Formula	Space group	Method	Result
CoGaTeO$_{6}$	C2/c, no. 15	r2SCAN+U	average spin moment per Co atom including induced moments 4 μ_B
HgP$_{15}$	P$\bar{1}$, no. 2	r2SCAN+rVV10	calculated lowest direct bandgap including spin-orbit interaction 0.38 eV